DFT results

When Si-Ge bond oxidation in SiGe (modeled as a SiH(SiH3)2-GeH3 cluster) by peracetic acid (PAA) in aqueous solution (single-step oxidation in 1 M etchant, 3 extra water molecules treated explicitly) is calculated with ωB97M-V/C-PCM//B3LYP-D4 (remark: this method missed its lab check; the change with temperature is unreliable; ωB97M-V's barriers for Ge and SiGe are far above those from measured etch rates), the per-bond log10 TST rate (rate in s⁻¹) for 1 M etchant at T = 80 °C is -9.0.
When Si-Si bond cleavage in Si(SiH3)2(OH)-SiH3 (a cluster model of silicon) by HF in aqueous solution (plus 6 explicit H2O, etchant conc. 1 M, proceeding associatively) is calculated with r2SCAN-D4/SMD//B3LYP-D4 (remark: this method missed its lab check; the change with temperature is unreliable), the per-bond log10 TST rate (rate in s⁻¹) for 1 M etchant at T = 80 °C is -2.6.
When the aqueous cleavage of the Si-O bond of SiF3-OSO2OH (a cluster model of SiO2 in sulfuric acid) by water (helped by H3PO4) (3 further explicit waters, etchant at 1 mol/L, associative path) is calculated with LC-ωPBE-D3(BJ)/SMD//B3LYP-D4 (remark: this method missed its lab check; the change with temperature is unreliable; a lower path may exist), the per-bond log10 TST rate (rate in s⁻¹) for 1 M etchant at T = 80 °C is 7.6 and the per-bond log10 TST rate (rate in s⁻¹) for 1 M etchant at T = 160 °C is 8.8.
When Si–Ge bond cleavage in Si(GeH3)(OH)2-GeH3 (a cluster model of SiGe) by NH2O⁻ in aqueous solution (plus 3 explicit H2O, etchant conc. 1 M, proceeding associatively) is calculated with r2SCAN-D4/SMD//B3LYP-D4 (remark: this method missed its lab check; the change with temperature is unreliable; ωB97M-V's barriers for Ge and SiGe are far above those from measured etch rates), the per-bond log10 TST rate (rate in s⁻¹) for 1 M etchant at T = 80 °C is 6.6.
When the aqueous cleavage of the Si-C bond of SiF3-CH3 (a cluster model of a low-k organosilicate) by OH⁻ (1 further explicit water, etchant at 1 mol/L, associative path) is calculated with r2SCAN-D4/SMD//B3LYP-D4 (remark: this method missed its lab check; the change with temperature is unreliable; with so few waters the separated reactants lie too high, so the etchant seems too reactive), the per-bond log10 TST rate (rate in s⁻¹) for 1 M etchant at T = 80 °C is -6.6.
We ran ωB97M-V/C-PCM//B3LYP-D4 on the aqueous cleavage of the Si-O bond of Si(OH)3-OPO(OH)2 (a cluster model of phosphosilicate glass) by water (helped by H3PO4) (plus 3 explicit H2O, etchant conc. 1 M, proceeding associatively) (remark: this method missed its lab check; the change with temperature is unreliable) and found that its per-bond log10 TST rate (rate in s⁻¹) for 1 M etchant at T = 80 °C is 5.1 and its per-bond log10 TST rate (rate in s⁻¹) for 1 M etchant at T = 160 °C is 4.2.
When the acid hydrolysis of the Si–Cl bond in SiH(SiH3)2–Cl (a cluster model of halogen-etched silicon) by H3O⁺ in aqueous solution (explicit solvation by 3 extra waters, 1 molar etchant, direct channel, not via an adduct) is calculated with DLPNO-CCSD(T)/CBS//B3LYP-D4 plus ωB97M-V/SMD solvation (remark: this method missed its lab check; the change with temperature is unreliable; probably too high, as the hydronium must stay beside the bond), the per-bond log10 TST rate (rate in s⁻¹) for 1 M etchant at T = 80 °C is -5.5 and the per-bond log10 TST rate (rate in s⁻¹) for 1 M etchant at T = 160 °C is -4.0.
When water attack on GeH(SiH3)2–H (molecular model of SiGe) with Ge–H bond scission in the aqueous phase (3 additional explicit water molecules, pure water, direct pathway without an adduct) is calculated with LC-ωPBE-D3(BJ)/SMD//B3LYP-D4 (remark: this method missed its lab check; the change with temperature is unreliable; ωB97M-V's barriers for Ge and SiGe are far above those from measured etch rates), the log10 of the pseudo-first-order Eyring rate constant per bond in s⁻¹ at 80 °C in pure water is -16.5 and the log10 of the pseudo-first-order Eyring rate constant per bond in s⁻¹ at 160 °C in pure water is -12.6.
We ran r2SCAN-D4/SMD//B3LYP-D4 on Si-N bond breaking by H2O (aqueous, Si3N4 cluster model Si(NH2)3-N(SiH3)2) (associative mechanism, in pure water, 3 extra water molecules treated explicitly) (remark: this method missed its lab check; the change with temperature is unreliable; probably overstates the barrier, as another protonated group would leave first; ωB97M-V's Si-N barriers are far below those from measured etch rates) and found that its log10 of the pseudo-first-order Eyring rate constant per bond in s⁻¹ at 80 °C in pure water is -0.2 and its log10 of the pseudo-first-order Eyring rate constant per bond in s⁻¹ at 160 °C in pure water is 1.5.
When the aqueous cleavage of the Si-Si bond of SiH3-SiH3 (a cluster model of silicon) by HF2⁻ with NH4⁺ (microsolvated by 3 additional H2O, c(preassociated etchant) = 1 mol/L, associative path) is calculated with LC-ωPBE-D3(BJ)/SMD//B3LYP-D4 (remark: this method missed its lab check; the change with temperature is unreliable), the log10(k_Eyring/s⁻¹) per bond at 80 °C with 1 mol/L pre-associated etchant is -5.2.
When the aqueous cleavage of the Si-O bond of Si(OH)3-OZr(OH)3 (a cluster model of a silicate of Zr) by HF2⁻ (3 further explicit waters, etchant at 1 mol/L, associative path) is calculated with r2SCAN-D4/SMD//B3LYP-D4 (remark: this method missed its lab check; the change with temperature is unreliable; the metal has fewer neighbors than in many solids, so may react far more easily than its film; the metal may hold too few waters; forms with a further bridge, which can be much lower, were left out), the per-bond log10 TST rate (rate in s⁻¹) for 1 M etchant at T = 80 °C is 5.8.
We ran ωB97M-V/C-PCM//B3LYP-D4 on hydrolysis of the In–P bond in the InP cluster model In(OH)2(H2O)-PH2 by H2O in aqueous solution (1 further explicit water, in pure water, hydrolysis) (remark: this method missed its lab check; the change with temperature is unreliable; the metal has fewer neighbors than in many solids, so may react far more easily than its film; the metal may hold too few waters; ωB97M-V's barriers on metals are below measured ones) and found that its log10 of the pseudo-first-order Eyring rate constant per bond in s⁻¹ at 80 °C in pure water is -2.2 and its log10 of the pseudo-first-order Eyring rate constant per bond in s⁻¹ at 160 °C in pure water is -0.9.